* a-InGaZnO4 (low density, 5.24 g/cc), O atom (bonded to 1 In and 2 Ga; 3.56 Å from the defect) at interstitial H (charge +1; as a hydroxyl; nearest metals In at 2.8 Å, Zn at 2.9 Å, In at 3.0 Å, Zn at 3.0 Å and In at 3.1 Å): LAK on r²SCAN geometries (remark: such values missed their lab check; a learned potential made the glass; includes a lasting rearrangement of the glass) C_Q(¹⁷O) 5.04 MHz